Computed values

Q: What does r²SCAN give for LaTiPt2Ge2 (space group P-3m1)?
A: The energy of formation is -1.04 eV per atom.

Task: estimate the HSE result for GaAl2As2Bi (space group Cm).
Answer: theoretical smallest direct gap 0.854 eV